Simulation summary

When CuNi₂Co₃Te₂ (0001) (space group P3m1) is calculated with r2SCAN meta-GGA, the surface energy is 0.06 J/m².
When Ti₃O₃N₂ (space group Cmcm) is calculated with r2SCAN meta-GGA, the density is 3.99 g/cm³, the energy above competing phases is 14 meV/atom and the cohesive energy is 6.62 eV/atom.
When Ga5O6N (space group P63mc) is calculated with HSE06 hybrid DFT, the computed band gap is 3.85 eV.
When Bi₃TeO₉B (space group P6₃) is calculated with r2SCAN meta-GGA, the density is 7.67 g/cm³, the energy above competing phases is -25 meV/atom and the cohesive energy is 4.47 eV/atom.
When AlZn₂Cd₂LiS₆ (space group P2₁) is calculated with r2SCAN+rVV10, the net magnetic moment is 0.00 μB per atom.
We ran r2SCAN+rVV10 on RbBa2AgHg2Se2S2F2 (space group Cm) and found that its computed band gap is 1.11 eV.
When Nb2MoO8 (space group Cmcm) is calculated with r2SCAN+rVV10, the formation energy is -2.53 eV per atom.
We ran r2SCAN meta-GGA on TlDy₁₅O₂₅ (space group P1) (remark: 4f levels left out) and found that its computed band gap is 3.06 eV.
We ran r2SCAN meta-GGA on Au₂PtZr (space group Pmmn) and found that its formation energy is -0.73 eV per atom.
When FeMo₁₂Si₃ (space group Pmmm) is calculated with r2SCAN meta-GGA, the largest atomic moment is 2.89 μB, the magnetisation is 0.00 T, the size of the spin polarisation at Fermi level is 0.00 % and the lead of parallel spins over the best other order is -118 meV per magnetic atom.
We ran r2SCAN+rVV10 on W₇S₃₀ (001) (space group P1) (against: water) and found that its semilocal ionisation energy is 5.79 eV and its semilocal electron affinity is 3.77 eV.
When ordered TiOs₂Sn₀.₅Ge₀.₅ (space group P4/mmm) is calculated with r2SCAN meta-GGA, the volume is 14.8 Å³ per atom.
When Ti2Ge (space group Pnma) is calculated with r2SCAN meta-GGA, the shear modulus is 73 GPa and the Young's modulus is 185 GPa.
When PtTe (001) (space group P4/nmm) is calculated with r2SCAN+rVV10, the work function is 4.26 eV.
We ran HSE06 hybrid DFT on Sr7BeMn16F48 (space group Cm) and found that its volume is 15.4 Å³ per atom.
When InHfIr₂ (space group Fm3̄m) is calculated with DFT (PBEsol), the volume is 16.8 Å³ per atom.
When V_Ba⁰ in BaCH₄ (space group Pnma) is calculated with r2SCAN meta-GGA, the change of the net moment by a vacancy is 0.00 μB.
We ran r2SCAN meta-GGA on LiBa2YH4O2 (space group I4/mmm) and found that its density is 4.54 g/cm³, its energy above competing phases is 182 meV/atom and its cohesive energy is 3.96 eV/atom.
We ran r2SCAN meta-GGA on Ti₂BaRb₂O₆ (space group I4/mmm) and found that its formation energy is -2.88 eV per atom.
When W17FeSi36 (space group P4/mmm) is calculated with r2SCAN meta-GGA, the formation energy is -0.29 eV per atom.
We ran r2SCAN meta-GGA on LaBaSiN₃ (space group Cmce) and found that its density is 6.04 g/cm³, its energy above competing phases is -28 meV/atom and its cohesive energy is 5.62 eV/atom.
When PtSbP (201) (space group P2₁3) is calculated with r2SCAN meta-GGA, the surface energy is 1.37 J/m².
We ran r2SCANh on TlCu18In8Ga9O36 (space group P-3m1) and found that its computed band gap is 1.46 eV.
We ran r2SCAN meta-GGA on Cu₂Ni₃Sc (space group R3m) (slab: large) (remark: −0.48 eV on another face) and found that its adsorption energy of H less that of N by r2SCAN is 0.13 eV.